Simulation summary

## orthorhombic LaTaO4, (110) surface plane, 11.4 Å film
GAM results
E_vac − E_CBM: 2.25 eV

## NaHF2 [No. 58], (001) surface plane, 8.6 Å film
HSE results
E_vac − E_CBM: 1.01 eV

## Sn2NiF6 [No. 147], (10-10) surface plane, 20.3 Å film
HSE03 results
E_vac − E_CBM: 2.79 eV

## ScAgTe2O8 [No. 65], (010) surface plane, 7.1 Å film
r²SCAN results
E_vac − E_CBM: 5.76 eV

## InGa3Te2Se2 [No. 8], 2D sheet, 2 layers
LDA results
remark: doubtful
E_vac − E_CBM: 5.05 eV

## GdVO4, thin (100)-oriented layer, about 7 Å thick, with S for the outermost O
GGA-PBEsol results
E_vac − E_CBM: 4.77 eV

## FrLuS2 [No. 166], (11-20) surface plane, 6.0 Å film
sX-LDA results
E_vac − E_CBM: 2.24 eV

## CdGa2HfO6 [No. 164], (10-10) surface plane, 11.9 Å film
GGA-PBEsol results
E_vac − E_CBM: 4.44 eV

## TiMoS4 [No. 8], 2D sheet, 2 layers
r²SCAN+D3(BJ) results
remark: doubtful
E_vac − E_CBM: 6.18 eV

## Ba2YO3F [No. 129], (100) surface plane, 4.3 Å film
TM results
E_vac − E_CBM: 1.32 eV

## KZnP, (11-20) film, about 8 Å thick
LDA results
E_vac − E_CBM: 2.73 eV

## SnGe3S2Se2 [No. 160], (11-20) surface plane, 9.8 Å film
HSEsol results
E_vac − E_CBM: 3.98 eV